Simulation summary

| compound | case | method | remark | result |
|---|---|---|---|---|
| bare, unpassivated amorphous InGaZnO4 | N atom (bonded to 2 C and In, and to In of the surface) of intact adsorbed In(NMe2)3, at a coverage of 0.86/nm² | r2SCAN on r2SCAN+rVV10 geometries | one small patch, and a learned potential made the glass | Bader charge of N (ground state) -1.20 e; Bader charge of N (with the core hole, counting its charge) -1.18 e; adsorbate's gain of Bader electrons with the core hole (which overstates the charge transfer) 0.28 |
| amorphous SiO2 with 4.1 OH/nm² | pyrrole adsorbed, supercell area of 1.45 nm² | r2SCAN+rVV10 | one patch of a glass that a learned potential made; the reference surface relaxed to a lower form; the slab has a lower form | shortest distance from the molecule's H to the surface's O 1.99 Å; net Bader charge of the adsorbed molecule 0.05 e |
| Si(001)-(2×1) with all other surface sites capped by H | reaction C2H5* → H* + C2H4(g) (β-hydride elimination; the group's β H atom goes to the Si atom that bore the alkyl) at the two atoms of one dimer (Si-C2H5 and Si-H), surface supercell of 2.36 nm² | transition-state theory on ωB97M-V//r2SCAN+rVV10 with a CCSD(T) cluster correction | not checked against measurements | log10 of the rate constant of crossing the barrier in s⁻¹ (400 °C) -14.4; log10 of the rate constant of crossing the barrier in s⁻¹ (600 °C) -8.0; log10 of the rate constant of crossing the barrier in s⁻¹ (800 °C) -4.0; log10 of the rate constant of crossing the barrier in s⁻¹ (1000 °C) -1.2 |
| amorphous In-Ga-Zn oxide (In:Ga:Zn = 2:1:1) | O atom (bonded to 2 Ga and 1 Zn at 1.87 to 2.05 Å), defect-free, quenched sample 4 | r2SCAN with semicore states | such values missed their lab check; a learned potential made the glass | quadrupole coupling C_Q of ¹⁷O 4.68 MHz |
| acetylacetone (enol) adsorbed on hydroxylated monoclinic HfO2(-111), with 2.3 terminal OH and 2.3 bridging OH per nm² | molecular adsorption, coverage 0.76 nm⁻² | rev-vdW-DF2//r2SCAN+rVV10 | not checked against measurements; at best metastable, as a reacted form is lower in r2SCAN+rVV10; a bond of the surface opens | adsorption energy (negative if bound) -1.12 eV |
| bare (111) face of copper | reaction RuCp2 → C10H9Ru* + H* (by C-H scission; RuCp2 = bis(cyclopentadienyl)ruthenium) at a full inhibitor layer of butanethiol (bound by BuSH → C4H9S* + ½ H2; 6.1 per nm²), 1.48 nm² surface unit cell, gas-phase pressure of 10 Pa | transition-state theory on optB88-vdW//r2SCAN+rVV10 | not checked against measurements; a surface atom is drawn up, over an unknown barrier; from a constrained structure, not a true saddle; with estimated vibrations | Arrhenius activation energy of the reaction from the adsorbed state (250 °C) 4.07 eV; log10 of the rate constant of the reaction from the adsorbed state in s⁻¹ (250 °C) -26.5; log10 of the reaction probability per collision (250 °C) -38.8 |
| cyclo[C(CH2)CHCHCHCHCH] adsorbed on Mo(110) precovered with 9.1 O per nm² | A = 1.75 nm² | r2SCAN+rVV10//rev-vdW-DF2 | the same calculation in rev-vdW-DF2 missed its lab check on clean surfaces; the clean surface's cell may differ in width | change in adsorption energy from the clean surface (positive if weaker) 1.53 eV |
| Ru(0001) slab with an ordered (2×2) overlayer of O adatoms in threefold hcp positions (¼ monolayer) | C atom (bonded to N and 3 C) of intact adsorbed tBuNH2, at a coverage of 0.99/nm² | r2SCAN ΔSCF on r2SCAN+rVV10 geometries | its lab check passed, but had no case like this; the hole is probably overscreened in this small cell | core-level C 1s binding energy (from the Fermi level, calibrated to one measured line) 286.03 eV |
| SiF4 adsorbed on amorphous Al2O3 with 7.2 OH per nm² | coverage 0.90 per nm², intact | r2SCAN+rVV10 | one small patch, and a learned potential made the glass; the surface is metastable, as it has a lower form; a bond of the surface opens | deformation energy of the surface 0.64 eV; deformation energy of the adsorbate 2.79 eV; interaction energy of the deformed adsorbate and surface -4.65 eV; nonlocal dispersion term of the adsorption energy -0.32 eV; zero-point energy change on adsorption 0.03 eV; highest harmonic wavenumber of the adsorbate 926 cm-1 |
| gaseous IrClBr | name: bromochloroiridium | ωB97M-V without VV10//ωB97X-D3(BJ) | not checked against measurements | mean static electronic polarizability 11.5 Å³ |
| the gas-phase reaction TaBr4 → TaBr3 + Br | - | a collision-limit estimate on ωB97M-V//PBE0-D3(BJ) | not checked against measurements; a ground state's spin is unsure | log10 of an upper bound on the high-pressure rate constant in s⁻¹ (200 °C) -21.7; log10 of an upper bound on the high-pressure rate constant in s⁻¹ (300 °C) -14.9; log10 of an upper bound on the high-pressure rate constant in s⁻¹ (400 °C) -10.1 |